First-principles data

formula & space group & case & theory & work function [eV] & expt. \\
\hline
La4In2O & I4/mmm & (001) surface & r2SCAN meta-GGA & 2.65 & - \\
Ti5Zn2N3 (01-18) & No. 166 & - & r2SCAN meta-GGA & 3.42 & - \\
MnTa8 (301) & No. 139 & no spin & r2SCAN meta-GGA & 4.74 & - \\
NbTaB (010) & No. 63 & - & r2SCAN+rVV10 & 3.79 & - \\
Cu4NiHo (221) & No. 65 & no spin & r2SCAN meta-GGA & 3.93 & - \\
AlWB MAB phase (111) & - & - & r2SCAN meta-GGA & 4.41 & - \\
In3Hg4 (111) & No. 2 & - & r2SCAN meta-GGA & 3.96 & - \\
Ba3Au4Sn4 & Immm & (107) surface & DFT (PBEsol) & 3.58 & - \\
V-phase AlSc2Si2 (201) & - & - & r2SCAN meta-GGA & 4.04 & - \\
Al2Nb3 (101) & No. 127 & - & r2SCAN meta-GGA & 3.88 & - \\
Sn4PdNi (112) & No. 123 & no spin & r2SCAN meta-GGA & 4.47 & - \\
AgPt2Ca2 (011) & No. 71 & - & r2SCAN meta-GGA & 3.72 & - \\
BaPdCd2 & Cmcm & (041) surface & r2SCAN meta-GGA & 3.05 & - \\
NaGd2Te3 & Immm & (010) surface & r2SCAN meta-GGA & 3.02 & - \\
ZrHf3N4 (01-18) & No. 166 & - & r2SCAN meta-GGA & 2.14 & - \\
fluorite-type Ga2Pt (110) & No. 225 & - & r2SCAN meta-GGA & 4.65 & - \\
rock-salt InAs & Fm-3m & (110) surface & r2SCAN meta-GGA & 4.51 & InAs (F-43m): work function 4.9 eV (single crystal, (110) face, n-type) \\
Ag2SrSi2 (101) & No. 139 & - & r2SCAN meta-GGA & 2.43 & - \\
Cu2YSb2 (113) & No. 129 & - & r2SCAN+rVV10 & 4.07 & - \\
Ni4Ge3Si (10-3) & No. 11 & no spin & r2SCAN meta-GGA & 4.68 & - \\
AlPt2Pa (11-20) & No. 194 & - & r2SCAN meta-GGA & 4.00 & - \\
MoTa6 (31-1) & No. 12 & - & r2SCAN meta-GGA & 4.80 & - \\
Hf6ON2 (11-21) & No. 162 & - & r2SCAN meta-GGA & 3.84 & - \\
Zr5Ge4 & P41212 & (110) surface & r2SCAN meta-GGA & 4.23 & - \\